Calculated properties

According to HSE, Ti5Pd (space group Cmmm) has a ΔEf of -0.2 eV atom⁻¹.

At the LDA level, Na3VS2Se2 (space group Cmm2) (remark: doubtful: it includes the strain energy of another functional's geometry) shows a ΔEf of -0.9 eV atom⁻¹.

According to TPSS, SnCdSTe (space group Pmm2) has a ΔEf of -0.4 eV atom⁻¹.

According to optB88-vdW, Ta4Zr4Se3S (space group I4mm) (remark: doubtful: it includes the strain energy of another functional's geometry) has a ΔEf of -0.9 eV atom⁻¹.

At the GGA-PBEsol level, ZnRhY (space group Cmcm) shows a ΔEf of -0.7 eV atom⁻¹.

According to GGA-PBEsol, InGa3Sb4 (space group P-4m2) has a ΔEf of -0.1 eV atom⁻¹.

According to r²SCAN, MoGa3 (space group Pm-3m) has a ΔEf of 0.1 eV atom⁻¹.

At the MACE-MPA-0 (machine-learned potential) level, GdIr3Pt2 (space group P6/mmm) shows a ΔEf of -0.5 eV atom⁻¹.

According to GAM, ScCuBe2Te4 (space group I-42m) (remark: doubtful: it includes the strain energy of another functional's geometry) has a ΔEf of 0.0 eV atom⁻¹.

At the rVV10 level, CeNI (space group P4/nmm) shows a ΔEf of -1.8 eV atom⁻¹.

According to HSE, Ba2TaNO3 (space group Cmcm) has a ΔEf of -2.6 eV atom⁻¹.

At the GGA-PBEsol level, MgSiPSb (space group Cc) shows a ΔEf of -0.2 eV atom⁻¹.